First-principles data

With AM05, we obtain for the (001) face of Au5Cu6Zn (space group Immm, no. 71) (slab thickness = 11.8 Å) (remark: doubtful: it includes the strain energy of another functional's geometry) a γ_surf of 1.62 J m-2.
With SOGGA, we obtain for C replacing N (C_N) in La2ZnN2 (space group I4/mmm, no. 139) (1 out of 10) (remark: doubtful: it includes the strain energy of another functional's geometry) a ΔE_sub of 2.75 eV.
Calculations on Cs replacing K (Cs_K) (site 1 of 2) in K2BaSnI6 (space group R3, no. 146) (1 out of 6) with r2SCAN yield a computed maximum bandgap in the neighbourhood of the Fermi energy of 3.190 eV and a computed energy of the lowest unoccupied state relative to the highest occupied state of 3.190 eV.
Calculations on the (100) face of RuZn3 (space group I4/mmm, no. 139) (slab thickness = 7.4 Å) with PBEsol yield an average DOS within approximately ±0.2 eV of the Fermi level of 0.629 states/eV per atom.